Relaxed structures from a DFT study of a Si dangling bond (backed by two O and one Si) near the interface of SiO2 on Si(110)

They can include metastable forms and reference structures, such as a clean host or a free molecule. Learned potentials proposed many of the starting structures, and made any amorphous part.

A reaction's end (ClH7O74Si152), relaxed in r2SCAN:
234
Lattice="10.8886 0 0 0 11.5491 0 -0.1241 0.8352 31.0585" pbc="T T T"
Si 1.511 4.078 0.534
Si 1.504 0.298 0.609
Si 7.928 2.138 0.621
Si 7.956 6.063 0.642
Si 2.855 6.021 0.694
Si 1.432 7.88 0.66
Si 2.724 9.849 0.693
Si 6.624 0.193 0.833
Si 2.905 2.187 0.76
Si 6.675 4.112 0.847
Si 6.685 8.018 0.849
Si 8.068 9.912 0.813
Si 9.506 2.182 2.424
Si 0.028 4.099 2.432
Si 9.524 6.028 2.444
Si 0.018 0.282 2.487
Si 0 7.945 2.546
Si 9.546 9.893 2.621
Si 4.072 6.03 2.702
Si 3.996 9.87 2.682
Si 5.347 0.237 2.761
Si 4.054 2.195 2.78
Si 5.401 4.106 2.777
Si 5.386 7.982 2.77
Si 8.191 2.184 4.439
Si 8.196 6.033 4.45
Si 1.303 0.271 4.496
Si 1.296 4.117 4.465
Si 1.307 7.955 4.525
Si 6.825 0.26 4.568
Si 2.643 2.196 4.61
Si 6.844 4.111 4.586
Si 2.661 6.034 4.558
Si 6.837 7.961 4.591
Si 2.645 9.887 4.571
Si 8.189 9.89 4.554
Si -0.021 0.268 6.443
Si 9.513 2.189 6.403
Si 10.861 4.12 6.414
Si 9.51 6.045 6.417
Si 5.438 0.27 6.47
Si 4.072 2.197 6.479
Si 5.447 4.118 6.479
Si 4.072 6.037 6.453
Si -0.02 7.963 6.466
Si 5.439 7.964 6.485
Si 4.069 9.892 6.459
Si 9.52 9.891 6.483
Si 8.155 2.196 8.337
Si 1.355 4.123 8.338
Si 1.363 0.271 8.361
Si 6.793 0.271 8.389
Si 2.719 2.2 8.391
Si 6.798 4.122 8.395
Si 2.722 6.045 8.378
Si 8.152 6.051 8.35
Si 1.364 7.969 8.382
Si 6.79 7.972 8.411
Si 2.724 9.894 8.394
Si 8.152 9.894 8.393
Si 4.08 2.202 10.307
Si 9.527 2.198 10.255
Si -0.005 4.131 10.262
Si 5.441 4.128 10.313
Si 4.086 6.054 10.299
Si 9.527 6.059 10.267
Si 0.011 7.976 10.317
Si 5.444 7.978 10.342
Si 4.081 9.897 10.327
Si 9.533 9.894 10.3
Si 0.001 11.821 10.285
Si 5.438 11.823 10.308
Si 2.709 2.204 12.212
Si 8.162 2.2 12.175
Si 1.368 4.146 12.181
Si 6.816 4.138 12.22
Si 2.736 6.063 12.217
Si 8.174 6.067 12.196
Si 8.183 9.896 12.225
Si 1.364 11.817 12.212
Si 6.814 11.812 12.213
Si 1.37 7.982 12.261
Si 6.806 7.988 12.274
Si 2.735 9.903 12.263
Si 9.575 2.209 14.048
Si 4.115 2.192 14.092
Si 0.003 4.145 14.089
Si 5.447 4.128 14.136
Si 4.106 6.081 14.134
Si 9.532 6.082 14.113
Si 0.005 11.819 14.132
Si 5.459 11.827 14.134
Si 0.023 7.988 14.208
Si 5.452 8 14.224
Si 4.072 9.907 14.222
Si 9.532 9.889 14.155
Si 1.476 4.103 15.918
Si 2.799 2.178 16.01
Si 8.3 2.226 15.983
Si 6.852 4.107 16.02
Si 2.706 6.072 16.014
Si 8.108 6.084 15.984
Si 8.125 9.905 16.043
Si 6.898 11.893 15.993
Si 1.369 11.858 16.052
Si 1.301 7.987 16.22
Si 6.722 8.008 16.231
Si 2.698 9.914 16.176
Si 0.2 4.15 17.824
Si 9.541 5.89 17.797
Si 4.157 2.212 17.927
Si 9.692 2.271 17.91
Si 5.502 4.116 17.943
Si 4.049 5.971 17.917
Si 5.582 11.9 17.901
Si 9.44 9.996 17.962
Si 0.045 11.789 17.998
Si 10.632 7.959 18.095
Si 4.121 10.122 18.079
Si 5.204 7.974 18.167
H 3.29 2.212 19.141
O 8.631 2.627 19.135
O 8.635 5.352 19.094
O 6.391 4.038 19.345
O 0.996 4.307 19.274
O 3.162 5.814 19.296
O 8.569 10.319 19.316
O 0.964 11.545 19.349
O 6.423 11.824 19.315
O 3.499 10.821 19.472
Si 7.966 3.993 19.69
O 5.746 7.604 19.679
O 8.29 7.78 20.006
H 8.36 6.815 20.05
Si 1.94 5.264 20.177
Si 0.714 8.037 20.236
O 1.896 9.129 20.216
Si 2.068 10.748 20.23
Si 7.4 10.925 20.234
O 1.138 6.561 20.735
H 8.915 8.134 20.653
O 6.621 9.732 21.005
Si 6.01 8.234 21.137
O 8.259 4.043 21.255
O 8.037 11.908 21.345
O 2.438 4.439 21.453
O 1.952 11.363 21.718
O 4.543 8.42 21.845
Cl 10.475 8.84 21.779
O 6.738 7.219 22.213
O 3.044 2.035 22.361
O 4.882 3.948 22.357
Si 3.296 3.625 22.523
Si 8.66 4.573 22.711
O 9.017 6.164 22.739
Si 7.63 0.828 22.831
O 6.512 1.983 22.8
Si 2.017 0.917 22.916
O 0.62 1.642 23.327
O 9.923 3.738 23.254
Si 7.926 7.229 23.328
Si 6.013 3.391 23.387
Si 4.336 8.398 23.442
O 8.242 8.817 23.54
O 8.941 1.313 23.614
O 7.306 4.342 23.582
O 6.955 11.157 23.608
O 3.03 9.245 23.84
Si 10.171 2.288 23.952
O 2.865 3.996 24.049
O 4.061 6.886 23.995
O 5.658 9.006 24.172
Si 7.104 9.722 24.284
O 2.567 11.757 24.267
O 5.286 3.269 24.837
H 0.236 9.236 24.782
O 0.66 10.097 24.777
Si 2.267 10.265 24.837
O 7.733 6.753 24.879
Si 3.832 3.782 25.342
Si 3.539 6.694 25.522
O 10.156 2.524 25.566
O 1.932 6.938 25.61
O 7.519 9.952 25.827
O 10.229 7.136 25.899
O 9.06 4.845 26.139
O 3.927 5.224 26.077
Si 8.764 6.432 26.089
O 3.222 2.66 26.312
H 6.553 0.714 26.37
O 4.275 7.831 26.392
O 2.815 10.047 26.352
Si 9.465 3.4 26.743
Si 0.748 7.004 26.702
Si 6.693 10.896 26.87
Si 4 9.252 27.117
O 5.255 10.235 27.086
O 8.123 2.756 27.399
O 8.114 7.013 27.443
O 1.353 1.276 27.581
Si 2.624 2.252 27.741
O 0.834 5.72 27.654
O 0.96 8.271 27.671
O 10.462 3.541 28.015
O 7.443 10.89 28.302
O 9.845 12.008 28.353
O 2.158 3.604 28.512
O 9.648 9.405 28.511
O 3.718 1.455 28.633
Si 0.774 4.436 28.611
O 7.356 4.916 28.699
O 3.779 8.832 28.67
O 5.919 2.797 28.84
Si 7.44 3.317 28.761
Si 7.387 6.515 28.789
Si 0.522 12.093 28.754
O 5.878 7.107 28.862
Si 0.324 9.149 28.852
O 1.085 10.58 28.921
Si 8.914 10.796 28.907
Si 4.732 7.95 29.646
Si 4.793 2.029 29.694
O 8.292 2.883 30.083
O 8.274 6.949 30.088
O 0.663 1.306 30.179
O 0.543 4.859 30.156
O 0.46 8.472 30.312
O 3.768 6.934 30.46
O 8.875 10.874 30.517
O 5.512 0.866 30.556
O 5.5 8.964 30.643
H 3.539 10.689 30.607
O 4.005 3.022 30.7
H 5.596 5.009 30.77

A reaction's end (ClH7O74Si152), relaxed in r2SCAN:
234
Lattice="10.8886 0 0 0 11.5491 0 -0.1241 0.8352 31.0585" pbc="T T T"
Si 1.508 4.067 0.52
Si 1.529 0.293 0.607
Si 7.939 2.125 0.625
Si 7.965 6.056 0.643
Si 1.439 7.876 0.642
Si 2.851 6.006 0.7
Si 2.739 9.839 0.689
Si 6.627 0.186 0.831
Si 2.916 2.187 0.76
Si 6.688 4.102 0.844
Si 6.695 8.012 0.839
Si 8.077 9.912 0.796
Si 9.512 2.167 2.427
Si 0.029 4.085 2.423
Si 9.531 6.017 2.442
Si 0.025 0.269 2.477
Si 0.008 7.934 2.533
Si 9.549 9.881 2.61
Si 4.072 6.023 2.704
Si 4.002 9.86 2.68
Si 5.348 0.229 2.757
Si 4.06 2.191 2.78
Si 5.407 4.101 2.771
Si 5.393 7.974 2.761
Si 8.192 2.171 4.437
Si 8.199 6.021 4.445
Si 1.304 0.257 4.49
Si 1.297 4.104 4.457
Si 1.308 7.942 4.516
Si 8.191 9.877 4.545
Si 6.826 0.247 4.562
Si 2.644 2.183 4.605
Si 6.846 4.1 4.582
Si 2.662 6.022 4.559
Si 6.839 7.948 4.584
Si 2.646 9.873 4.565
Si -0.022 0.253 6.437
Si 9.511 2.175 6.4
Si 10.86 4.105 6.406
Si 9.508 6.03 6.412
Si 5.435 0.254 6.462
Si 4.069 2.182 6.476
Si 5.445 4.101 6.473
Si 4.071 6.021 6.453
Si -0.023 7.948 6.455
Si 5.437 7.949 6.477
Si 4.068 9.876 6.452
Si 9.518 9.876 6.477
Si 8.15 2.179 8.333
Si 1.35 4.105 8.332
Si 8.146 6.032 8.342
Si 1.358 0.253 8.357
Si 6.788 0.254 8.382
Si 2.713 2.182 8.388
Si 6.792 4.103 8.392
Si 2.718 6.027 8.375
Si 1.359 7.951 8.369
Si 6.785 7.954 8.405
Si 2.719 9.877 8.384
Si 8.147 9.877 8.387
Si 4.071 2.181 10.307
Si 9.52 2.179 10.252
Si -0.013 4.111 10.254
Si 5.432 4.106 10.31
Si 4.078 6.033 10.298
Si 9.516 6.036 10.26
Si -0.001 7.954 10.296
Si 5.436 7.958 10.335
Si 4.074 9.878 10.315
Si 9.525 9.876 10.296
Si -0.007 11.802 10.282
Si 5.43 11.804 10.299
Si 2.698 2.182 12.214
Si 8.156 2.179 12.173
Si 1.354 4.12 12.177
Si 6.802 4.11 12.219
Si 2.722 6.038 12.215
Si 8.158 6.039 12.186
Si 1.357 7.959 12.233
Si 2.72 9.881 12.245
Si 8.174 9.879 12.222
Si 1.351 11.797 12.214
Si 6.805 11.794 12.203
Si 6.8 7.968 12.264
Si 4.09 2.169 14.105
Si 9.552 2.181 14.061
Si -0.006 4.115 14.09
Si 5.434 4.099 14.139
Si 9.516 6.046 14.1
Si 4.103 6.056 14.127
Si -0.004 11.8 14.139
Si 5.439 11.807 14.116
Si -0.003 7.958 14.163
Si 5.441 7.981 14.208
Si 4.058 9.888 14.196
Si 9.52 9.873 14.156
Si 1.473 4.096 15.918
Si 2.783 2.157 16.04
Si 8.257 2.187 15.993
Si 6.829 4.075 16.031
Si 8.102 6.043 15.977
Si 2.73 6.054 16.022
Si 8.112 9.89 16.05
Si 6.838 11.85 15.999
Si 1.306 7.955 16.132
Si 2.668 9.885 16.132
Si 1.335 11.84 16.082
Si 6.73 7.975 16.201
Si 0.19 4.172 17.816
Si 9.526 5.927 17.804
Si 9.661 2.309 17.906
Si 4.074 5.949 17.942
Si 5.485 11.794 17.897
Si 4.146 2.171 17.967
Si 5.501 4.085 17.977
Si 10.685 7.965 17.985
Si 9.425 9.977 17.977
Si -0.009 11.812 18.038
Si 4.033 9.988 18.065
Si 5.279 7.933 18.159
O 8.614 2.748 19.109
O 8.617 5.505 19.127
H 3.269 2.161 19.177
O 1.035 4.289 19.243
O 3.191 5.824 19.326
O 6.374 11.651 19.268
O 6.395 4.116 19.376
O 8.532 10.139 19.357
O 0.922 11.603 19.382
O 3.287 10.441 19.475
O 5.988 7.69 19.647
Si 7.98 4.121 19.694
Si 1.95 5.252 20.171
Si 0.482 7.927 20.2
Si 7.389 10.865 20.239
Si 1.915 10.707 20.302
O 1.355 9.217 20.602
O 1.116 6.527 20.71
O 9.974 8.058 21.075
O 6.671 9.709 21.123
Si 5.996 8.238 21.165
O 7.943 12.003 21.235
O 8.331 4.105 21.251
O 2.44 4.427 21.453
H 9.736 7.247 21.569
O 2.112 11.498 21.686
O 4.511 8.385 21.817
H 10.042 9.343 21.927
O 6.762 7.202 22.181
O 4.909 4.056 22.367
O 3.141 2.1 22.494
Cl 10.248 10.551 22.488
Si 3.33 3.701 22.558
Si 8.711 4.618 22.713
Si 7.633 0.909 22.75
O 6.474 2.027 22.769
O 9.037 6.227 22.767
Si 2.07 0.977 22.939
O 0.657 1.715 23.3
O 10.014 3.859 23.266
Si 6.034 3.445 23.375
Si 7.884 7.237 23.365
Si 4.317 8.438 23.431
O 8.938 1.499 23.468
O 7.356 4.362 23.568
O 8.222 8.805 23.558
O 7.055 11.222 23.577
O 3.026 9.293 23.843
Si 10.207 2.375 23.911
O 4.087 6.928 24
O 2.898 4.116 24.072
O 5.654 9.094 24.092
Si 7.115 9.781 24.251
O 2.502 11.758 24.295
H 0.138 9.937 24.383
O 5.319 3.326 24.829
O 7.696 6.731 24.897
Si 2.284 10.269 24.913
O 0.738 9.883 25.141
Si 3.871 3.841 25.352
O 10.151 2.53 25.532
Si 3.565 6.723 25.53
O 1.961 6.945 25.608
O 7.492 9.999 25.804
O 10.219 7.103 25.882
O 9.027 4.827 26.136
O 3.986 5.269 26.106
Si 8.758 6.419 26.095
H 6.418 0.707 26.345
O 3.259 2.696 26.292
O 4.317 7.862 26.379
O 2.934 10.117 26.39
Si 9.473 3.392 26.732
Si 0.748 7.032 26.668
Si 6.687 10.921 26.88
Si 4.042 9.243 27.17
O 5.336 10.163 27.257
O 8.149 2.729 27.407
O 8.117 7.014 27.448
O 1.398 1.29 27.557
O 0.84 5.742 27.628
Si 2.658 2.281 27.72
O 0.964 8.275 27.663
O 10.489 3.546 27.985
O 7.505 11.015 28.265
O 9.904 12.049 28.353
O 2.182 3.63 28.486
O 9.663 9.448 28.5
O 3.749 1.479 28.612
Si 0.792 4.458 28.58
O 7.41 4.902 28.706
O 3.751 8.758 28.692
Si 0.582 12.106 28.737
Si 7.475 3.303 28.768
Si 7.404 6.502 28.795
Si 0.338 9.167 28.832
O 5.947 2.807 28.854
O 5.883 7.064 28.873
O 1.124 10.587 28.903
Si 8.955 10.851 28.895
Si 4.81 2.038 29.692
Si 4.738 7.905 29.659
O 8.32 2.864 30.093
O 0.558 4.86 30.133
O 8.286 6.95 30.091
O 0.728 1.317 30.163
O 0.462 8.492 30.297
O 3.795 6.887 30.492
O 8.888 10.909 30.507
O 5.516 0.866 30.553
O 5.508 8.94 30.633
H 3.558 10.681 30.607
O 4.013 3.024 30.698
H 5.616 4.992 30.763

A reaction's end (ClH7O74Si152), relaxed in r2SCAN:
234
Lattice="10.8886 0 0 0 11.5491 0 -0.1241 0.8352 31.0585" pbc="T T T"
Si 1.518 4.08 0.538
Si 1.511 0.302 0.609
Si 7.934 2.14 0.621
Si 2.863 6.025 0.688
Si 7.963 6.065 0.658
Si 1.438 7.883 0.656
Si 2.73 9.852 0.691
Si 6.629 0.196 0.829
Si 2.912 2.189 0.761
Si 6.68 4.114 0.848
Si 8.075 9.917 0.808
Si 6.694 8.022 0.859
Si 9.51 2.184 2.425
Si 0.033 4.1 2.434
Si 0.022 0.284 2.486
Si 9.53 6.028 2.451
Si 0.004 7.946 2.54
Si 9.551 9.896 2.616
Si 4.075 6.03 2.698
Si 3.998 9.872 2.681
Si 5.35 0.238 2.758
Si 4.057 2.195 2.781
Si 5.403 4.106 2.776
Si 5.388 7.984 2.773
Si 8.192 2.184 4.439
Si 1.303 0.27 4.496
Si 1.297 4.115 4.466
Si 8.197 6.032 4.451
Si 1.309 7.954 4.517
Si 8.19 9.889 4.547
Si 6.826 0.259 4.565
Si 2.644 2.194 4.609
Si 6.845 4.11 4.585
Si 2.662 6.033 4.554
Si 6.838 7.96 4.592
Si 2.646 9.887 4.568
Si -0.023 0.266 6.442
Si 9.51 2.187 6.404
Si 10.859 4.117 6.413
Si 4.071 6.034 6.45
Si 9.508 6.042 6.415
Si 5.436 0.268 6.466
Si 4.07 2.194 6.478
Si 5.445 4.114 6.476
Si -0.023 7.96 6.453
Si 5.436 7.961 6.482
Si 4.069 9.89 6.455
Si 9.518 9.889 6.476
Si 8.15 2.192 8.338
Si 1.35 4.118 8.337
Si 8.145 6.045 8.344
Si 1.358 0.267 8.36
Si 6.788 0.268 8.388
Si 2.714 2.195 8.389
Si 6.793 4.116 8.394
Si 2.719 6.039 8.372
Si 1.361 7.964 8.364
Si 6.785 7.967 8.409
Si 2.72 9.892 8.386
Si 8.145 9.891 8.383
Si 4.071 2.195 10.307
Si 9.521 2.192 10.258
Si -0.012 4.124 10.259
Si 5.433 4.119 10.311
Si 4.078 6.044 10.297
Si 9.518 6.05 10.258
Si 0.001 7.969 10.287
Si 5.434 7.972 10.337
Si 4.075 9.894 10.319
Si 9.526 9.891 10.286
Si -0.005 11.816 10.285
Si 5.431 11.82 10.308
Si 2.7 2.197 12.213
Si 8.16 2.193 12.183
Si 1.351 4.131 12.183
Si 6.805 4.123 12.22
Si 2.721 6.05 12.212
Si 8.158 6.054 12.181
Si 1.361 7.974 12.217
Si 2.722 9.898 12.249
Si 8.172 9.895 12.205
Si 1.352 11.813 12.219
Si 6.805 11.811 12.216
Si 6.8 7.983 12.263
Si 4.094 2.186 14.103
Si 9.545 2.193 14.081
Si -0.012 4.129 14.097
Si 5.438 4.114 14.138
Si 4.106 6.069 14.121
Si 9.516 6.062 14.092
Si -0.004 7.974 14.135
Si 9.521 9.891 14.127
Si -0.002 11.815 14.146
Si 5.445 11.825 14.138
Si 5.442 7.994 14.208
Si 4.066 9.906 14.2
Si 1.468 4.115 15.925
Si 2.776 2.177 16.027
Si 8.249 2.201 16.02
Si 6.825 4.094 16.037
Si 2.734 6.068 16.014
Si 8.108 6.058 15.97
Si 8.109 9.905 16.006
Si 6.823 11.86 16.045
Si 1.316 7.973 16.088
Si 2.682 9.897 16.136
Si 1.344 11.852 16.089
Si 6.736 7.989 16.197
Si 0.196 4.187 17.834
Si 9.531 5.937 17.798
Si 9.66 2.33 17.935
Si 4.07 5.974 17.942
Si 10.698 7.992 17.924
Si 9.416 10.018 17.92
Si 4.119 2.199 17.96
Si 5.491 4.101 17.982
Si -0.008 11.832 18.041
Si 5.444 11.817 17.95
Si 4.017 9.983 18.103
Si 5.301 7.941 18.169
O 8.592 5.497 19.087
H 3.229 2.199 19.161
O 8.627 2.757 19.154
O 8.417 10.269 19.203
O 1.042 4.307 19.262
O 3.167 5.879 19.317
O 6.385 4.106 19.377
O 0.885 11.59 19.405
O 6.264 11.742 19.373
O 3.211 10.376 19.497
O 6.035 7.662 19.639
Si 7.969 4.135 19.71
Si 0.496 7.933 20.123
Si 1.948 5.285 20.182
Si 7.354 10.913 20.227
Si 1.853 10.687 20.34
O 1.096 6.556 20.716
O 1.272 9.215 20.697
Cl 9.463 8.056 20.838
O 6.698 9.702 21.09
Si 6.067 8.212 21.158
O 8.283 4.167 21.271
O 7.992 11.974 21.253
O 2.478 4.485 21.462
O 2.075 11.468 21.721
O 4.581 8.323 21.817
H 9.851 9.919 22.111
O 6.862 7.208 22.184
O 3.096 2.111 22.447
O 4.93 4.011 22.386
O 10.194 10.753 22.444
Si 3.341 3.703 22.554
Si 7.666 0.854 22.774
O 6.496 1.972 22.779
Si 8.714 4.582 22.755
Si 2.067 0.973 22.945
O 9.101 6.145 22.92
O 10.011 3.76 23.229
H 10.627 10.501 23.273
O 0.662 1.657 23.378
Si 6.048 3.384 23.397
Si 7.99 7.234 23.371
Si 4.393 8.384 23.427
O 8.921 1.43 23.58
O 7.369 4.291 23.626
O 8.336 8.815 23.566
O 7.041 11.164 23.567
O 3.114 9.273 23.82
Si 10.2 2.318 23.946
O 4.102 6.89 24.01
O 2.907 4.1 24.074
O 5.738 9.002 24.098
Si 7.178 9.738 24.253
O 2.59 11.762 24.285
O 5.306 3.265 24.843
O 0.722 10.036 24.764
Si 2.334 10.264 24.831
O 7.714 6.798 24.928
H 0.314 9.217 25.06
Si 3.87 3.814 25.357
Si 3.59 6.704 25.542
O 10.161 2.542 25.564
O 1.981 6.948 25.639
O 7.542 9.974 25.81
O 10.259 7.145 25.903
O 9.074 4.866 26.146
O 3.994 5.245 26.115
Si 8.781 6.453 26.103
H 6.581 0.741 26.341
O 3.225 2.692 26.308
O 4.339 7.853 26.385
O 2.84 10.033 26.353
Si 9.473 3.414 26.74
Si 0.777 7.003 26.712
Si 6.718 10.924 26.845
Si 4.043 9.264 27.117
O 5.276 10.272 27.067
O 8.132 2.77 27.399
O 8.162 7.03 27.474
O 1.37 1.283 27.577
Si 2.637 2.267 27.736
O 0.855 5.727 27.669
O 0.972 8.284 27.667
O 10.471 3.55 28.014
O 7.46 10.916 28.281
O 9.862 12.022 28.35
O 2.166 3.607 28.523
O 9.661 9.422 28.501
O 3.737 1.468 28.62
Si 0.782 4.437 28.619
O 7.38 4.927 28.711
O 3.814 8.842 28.666
O 5.931 2.815 28.845
Si 7.455 3.328 28.764
Si 7.416 6.526 28.805
Si 0.335 9.161 28.849
Si 0.539 12.104 28.75
O 5.905 7.114 28.871
O 1.099 10.589 28.917
Si 8.925 10.812 28.899
Si 4.753 7.953 29.649
Si 4.805 2.038 29.69
O 8.303 2.885 30.086
O 8.294 6.957 30.109
O 0.677 1.314 30.177
O 0.545 4.858 30.163
O 0.466 8.48 30.307
O 5.523 0.872 30.548
O 3.776 6.941 30.453
O 8.876 10.88 30.508
H 3.546 10.693 30.607
O 4.012 3.023 30.7
O 5.511 8.967 30.652
H 5.604 5.015 30.77

A reaction's end (ClH7O74Si152), relaxed in r2SCAN:
234
Lattice="10.8886 0 0 0 11.5491 0 -0.1241 0.8352 31.0585" pbc="T T T"
Si 1.506 4.053 0.528
Si 1.529 0.284 0.612
Si 7.94 2.115 0.628
Si 1.445 7.863 0.633
Si 2.854 5.991 0.701
Si 7.966 6.048 0.653
Si 2.74 9.83 0.687
Si 6.628 0.176 0.831
Si 2.915 2.176 0.769
Si 6.69 4.092 0.847
Si 6.693 8.002 0.847
Si 8.077 9.899 0.8
Si 9.514 2.159 2.43
Si 0.03 4.077 2.429
Si 9.534 6.009 2.447
Si 0.026 0.26 2.481
Si 0.01 7.926 2.524
Si 9.551 9.872 2.612
Si 4.074 6.011 2.705
Si 4.002 9.851 2.68
Si 5.351 0.218 2.76
Si 4.065 2.18 2.785
Si 5.409 4.091 2.774
Si 5.391 7.964 2.767
Si 8.195 2.163 4.44
Si 8.201 6.014 4.447
Si 1.307 0.25 4.493
Si 1.299 4.096 4.461
Si 1.31 7.935 4.508
Si 8.193 9.868 4.545
Si 6.829 0.239 4.565
Si 2.647 2.176 4.608
Si 6.851 4.092 4.584
Si 2.663 6.014 4.559
Si 6.84 7.94 4.587
Si 2.648 9.867 4.566
Si -0.019 0.247 6.439
Si 9.514 2.168 6.404
Si -0.026 4.099 6.409
Si 9.512 6.024 6.412
Si -0.018 7.942 6.448
Si 5.439 0.249 6.466
Si 4.074 2.176 6.476
Si 5.449 4.095 6.474
Si 4.074 6.015 6.451
Si 5.44 7.942 6.479
Si 4.072 9.871 6.453
Si 9.522 9.87 6.472
Si 8.155 2.174 8.338
Si 1.355 4.1 8.333
Si 8.15 6.028 8.34
Si 1.363 0.249 8.358
Si 6.792 0.25 8.387
Si 2.718 2.177 8.388
Si 6.797 4.098 8.391
Si 2.723 6.021 8.372
Si 1.366 7.946 8.36
Si 6.789 7.949 8.405
Si 2.725 9.873 8.385
Si 8.15 9.873 8.379
Si 4.076 2.178 10.305
Si 9.526 2.174 10.257
Si -0.008 4.106 10.256
Si 5.439 4.101 10.309
Si 4.083 6.027 10.295
Si 9.524 6.033 10.254
Si 0.006 7.952 10.284
Si 5.439 7.954 10.335
Si 4.08 9.877 10.317
Si 9.531 9.873 10.281
Si 0 11.799 10.283
Si 5.436 11.803 10.308
Si 2.706 2.18 12.211
Si 8.166 2.176 12.183
Si 1.357 4.114 12.179
Si 6.811 4.107 12.217
Si 2.727 6.033 12.209
Si 8.165 6.037 12.178
Si 1.368 7.958 12.214
Si 2.728 9.882 12.248
Si 8.177 9.878 12.198
Si 1.358 11.797 12.217
Si 6.811 11.795 12.216
Si 6.806 7.966 12.26
Si 4.099 2.168 14.101
Si 9.552 2.177 14.082
Si -0.005 4.113 14.092
Si 5.442 4.097 14.133
Si 9.524 6.047 14.088
Si 4.111 6.052 14.117
Si 0.006 7.96 14.134
Si 9.529 9.874 14.117
Si 0.005 11.799 14.146
Si 5.453 11.809 14.14
Si 5.447 7.977 14.206
Si 4.072 9.89 14.199
Si 1.474 4.097 15.92
Si 2.782 2.158 16.026
Si 8.255 2.187 16.021
Si 6.829 4.081 16.032
Si 8.114 6.043 15.963
Si 2.737 6.052 16.008
Si 8.115 9.886 15.992
Si 6.835 11.846 16.047
Si 1.326 7.959 16.089
Si 2.696 9.884 16.141
Si 1.35 11.834 16.091
Si 6.74 7.973 16.195
Si 0.199 4.168 17.825
Si 9.539 5.922 17.788
Si 9.663 2.312 17.937
Si 4.068 5.962 17.937
Si 10.708 7.971 17.925
Si 9.422 9.989 17.902
Si 4.128 2.185 17.959
Si 5.492 4.091 17.974
Si -0.008 11.808 18.04
Si 5.471 11.815 17.962
Si 4.04 9.981 18.105
Si 5.303 7.925 18.169
O 8.597 5.488 19.077
H 3.241 2.184 19.161
O 8.642 2.745 19.168
O 8.398 10.225 19.171
O 1.044 4.285 19.254
O 3.161 5.87 19.31
O 6.391 4.091 19.366
O 0.874 11.556 19.412
O 6.294 11.759 19.393
O 3.24 10.401 19.496
O 6.021 7.631 19.646
Si 7.973 4.128 19.701
Si 0.499 7.919 20.129
Si 1.944 5.27 20.173
Si 7.362 10.869 20.214
Si 1.872 10.667 20.334
O 1.082 6.53 20.713
O 1.326 9.181 20.671
Cl 9.479 8.081 20.854
O 6.678 9.681 21.078
Si 6.051 8.189 21.161
O 8.27 4.178 21.266
O 8.058 11.874 21.277
O 2.478 4.465 21.449
O 2.054 11.455 21.718
O 4.573 8.313 21.828
O 6.863 7.196 22.183
O 3.115 2.091 22.42
O 4.936 3.999 22.359
Si 3.347 3.684 22.535
O 6.555 1.998 22.742
Si 8.708 4.587 22.747
H 9.713 9.804 22.719
O 10.46 10.419 22.725
Si 7.653 0.833 22.759
H 10.068 11.297 22.803
O 9.108 6.143 22.925
Si 2.106 0.949 22.951
O 9.978 3.712 23.206
O 0.682 1.629 23.375
Si 6.054 3.394 23.376
Si 7.99 7.235 23.368
Si 4.369 8.376 23.439
O 9.018 1.282 23.493
O 8.306 8.835 23.549
O 7.365 4.304 23.622
O 7.011 11.168 23.571
O 3.111 9.275 23.841
Si 10.21 2.287 23.934
O 4.098 6.873 24.004
O 2.914 4.067 24.056
O 5.72 8.992 24.114
H 0.263 10.071 24.183
Si 7.142 9.738 24.271
O 2.651 11.757 24.28
O 5.313 3.231 24.812
O 7.702 6.809 24.919
Si 2.353 10.268 24.886
O 0.789 9.95 25.01
Si 3.88 3.786 25.339
O 10.109 2.507 25.54
Si 3.574 6.672 25.532
O 1.97 6.89 25.613
O 7.536 9.997 25.811
O 10.231 7.098 25.893
O 9.015 4.832 26.118
O 4.01 5.214 26.091
Si 8.762 6.432 26.098
O 3.248 2.661 26.289
O 4.314 7.811 26.39
O 2.955 10.088 26.382
H 6.416 12.228 26.362
Si 9.453 3.4 26.729
Si 0.76 7.025 26.672
Si 6.701 10.892 26.889
Si 4.051 9.204 27.163
O 5.363 10.101 27.235
O 8.136 2.734 27.409
O 8.134 7.008 27.465
O 1.385 1.287 27.563
O 0.987 8.297 27.63
Si 2.649 2.271 27.723
O 0.836 5.764 27.672
O 10.482 3.558 27.97
O 7.506 10.986 28.281
O 9.897 12.038 28.365
O 2.176 3.629 28.476
O 9.677 9.434 28.498
O 3.74 1.474 28.619
Si 0.786 4.455 28.587
O 7.414 4.899 28.721
O 3.758 8.745 28.693
Si 0.575 12.101 28.746
Si 7.467 3.3 28.776
Si 7.414 6.498 28.806
Si 0.357 9.16 28.819
O 5.938 2.807 28.858
O 5.893 7.058 28.881
O 1.129 10.586 28.91
Si 8.96 10.829 28.904
Si 4.804 2.034 29.696
Si 4.742 7.893 29.665
O 8.316 2.85 30.095
O 0.549 4.829 30.146
O 8.293 6.946 30.104
O 0.724 1.314 30.17
O 0.489 8.469 30.276
O 3.797 6.872 30.493
O 8.896 10.879 30.515
O 5.514 0.863 30.554
O 5.505 8.93 30.643
H 3.561 10.676 30.607
O 4.008 3.02 30.702
H 5.618 4.983 30.767
